| Formula | Symmetry | Case | Functional | Result | observed |
|---|---|---|---|---|---|
| Cd2AsI | P3m1 | +1.5% shear strain between [0001] and [1-100] | revPBE+D3 | lowest zone-center optical phonon frequency (negative if imaginary) 28.97 1/cm | - |
| W6Mo | Fmmm | - | GFN1-xTB (tight binding) | lowest zone-center optical phonon frequency (negative if imaginary) 45.67 1/cm | - |
| AlGa | P4/mmm | - | rVV10 | lowest zone-center optical phonon frequency (negative if imaginary) 119.0 1/cm | - |
| In3PAs2 | I-4m2 | - | PET-OMAD-S (machine-learned potential) | lowest zone-center optical phonon frequency (negative if imaginary) 48.87 1/cm | - |
| Fe5Ni2 | C2/m | - | EAM (force field) | lowest zone-center optical phonon frequency (negative if imaginary) 97.79 1/cm | - |
| ordered Ge0.75Si0.25 | R3m | -1.2% biaxial strain in the (11-20) plane | DFT (PBE) | lowest zone-center optical phonon frequency (negative if imaginary) 66.14 1/cm | - |
| GaSe | - | sheet | DFT (PBEsol) | lowest zone-center optical phonon frequency (negative if imaginary) 54.38 1/cm | - |
| InGaNAs | P3m1 | - | SevenNet-0 (machine-learned potential) | lowest zone-center optical phonon frequency (negative if imaginary) 61.16 1/cm | - |
| TiSi2O6 | C222 | at 6 GPa | DFT (PBEsol) | lowest zone-center optical phonon frequency (negative if imaginary) -126.0 1/cm | - |
| Ag4CuNiSn2 | Pm | - | PET-OMat-S (machine-learned potential) | lowest zone-center optical phonon frequency (negative if imaginary) 34.36 1/cm | - |
| GeSSe | - | atomically thin sheet | DFT (PBE) | lowest zone-center optical phonon frequency (negative if imaginary) 120.8 1/cm | - |
| ordered Sn0.5Ge0.5O2 | Cmmm | -1% biaxial strain in the (001) plane | DFT (PBE) | lowest zone-center optical phonon frequency (negative if imaginary) 115.4 1/cm | - |
| GeTa2C2Sn | P3m1 | - | PET-MAD-S 1.6 (machine-learned potential) | lowest zone-center optical phonon frequency (negative if imaginary) 59.50 1/cm | - |
| Ir2Pt3PdSi3 | Amm2 | - | MACE-MPA-0 (machine-learned potential) | lowest zone-center optical phonon frequency (negative if imaginary) 37.33 1/cm | - |
| L10 PtZn | - | -1% biaxial strain in the (001) plane | DFT (LDA) | lowest zone-center optical phonon frequency (negative if imaginary) 160.8 1/cm | - |
| cubic aluminum phosphide | - | +2.4% biaxial strain in the (110) plane, other dimensions held | DFT (LDA) | lowest zone-center optical phonon frequency (negative if imaginary) 409.7 1/cm | - |
| In2GaP3 | I-4m2 | -3% biaxial strain in the (110) plane | DFT (PBEsol) | lowest zone-center optical phonon frequency (negative if imaginary) 58.22 1/cm | - |
| RbZn2AsSe | I-4m2 | - | PET-OMAD-S+D3(BJ) (machine-learned potential) | lowest zone-center optical phonon frequency (negative if imaginary) -32.17 1/cm | - |
| ordered Ta0.5Nb0.5P | Imm2 | -1.2% biaxial strain in the (010) plane | SevenNet-0 (machine-learned potential) | lowest zone-center optical phonon frequency (negative if imaginary) 111.1 1/cm | - |
| TiS | P63/mmc | +2.25% biaxial strain in the (0001) plane, other dimensions held | DFT (r2SCAN) | lowest zone-center optical phonon frequency (negative if imaginary) 228.2 1/cm | - |
| ordered Ge1.5Si1.5N4 | R3 | - | DFT (PBE) | lowest zone-center optical phonon frequency (negative if imaginary) 172.0 1/cm; ε∞ (isotropic average) 5.186; orientationally averaged refractive index in the long-wavelength limit 2.277; birefringence n∥ − n⊥ relative to the optic axis 0.012 | - |
| TiAu2 | I4/mmm | +1.6% biaxial strain in the (001) plane, other dimensions held | MACE-MPA-0 (machine-learned potential) | lowest zone-center optical phonon frequency (negative if imaginary) 102.8 1/cm | - |
| Ga2SiTe | P3m1 | +2% biaxial strain in the (0001) plane, other dimensions held | DFT (LDA) | lowest zone-center optical phonon frequency (negative if imaginary) 44.44 1/cm | - |
| GaBAsP | R3m | +0.75% uniaxial strain along [1-100] | rev-vdW-DF2 | lowest zone-center optical phonon frequency (negative if imaginary) 96.89 1/cm | - |
| NbMo | Cmmm | +0.75% shear strain between [010] and [100] | PET-OMAD-S (machine-learned potential) | lowest zone-center optical phonon frequency (negative if imaginary) 176.2 1/cm | - |
| Sr2TiSnO6 | I4/m | - | DFT (LDA) | lowest zone-center optical phonon frequency (negative if imaginary) -36.71 1/cm; ε∞ (isotropic average) 4.940; orientationally averaged refractive index in the long-wavelength limit 2.223; birefringence n∥ − n⊥ relative to the optic axis 0.020 | - |
| BaInBi | P63/mmc | - | MACE-MPA-0 (machine-learned potential) | lowest zone-center optical phonon frequency (negative if imaginary) -32.21 1/cm | - |
| NbW2MoS8 | P3m1 | - | GFN1-xTB (tight binding) | lowest zone-center optical phonon frequency (negative if imaginary) 10.57 1/cm | - |
| gallium telluride (GaTe) | - | atomically thin sheet | DFT (PBE) | lowest zone-center optical phonon frequency (negative if imaginary) 40.66 1/cm | - |
| BaSrZrSnO6 | Pmmm | - | rigid-ion Morse (force field) | lowest zone-center optical phonon frequency (negative if imaginary) 64.12 1/cm | - |
| calcium sulfate (CaSO4) | F-43m | -2% uniaxial strain along [111] | DFT (r2SCAN) | lowest zone-center optical phonon frequency (negative if imaginary) -35.17 1/cm; ε∞ (isotropic average) 1.778; orientationally averaged refractive index in the long-wavelength limit 1.334; birefringence n∥ − n⊥ relative to the optic axis -0.003 | unstrained CaSO4 (anhydrite): refractive index = 1.57 (at 589 nm, birefringent, single value); unstrained CaSO4 (anhydrite, Cmcm): electronic permittivity = 2.5 (polycrystal, optical frequencies), size of the birefringence = 0.044 (single crystal, average value for the natural mineral) |
| zinc-blende SiGe | F-43m | +2.4% biaxial strain in the (110) plane | DFT (LDA) | lowest zone-center optical phonon frequency (negative if imaginary) 393.8 1/cm | - |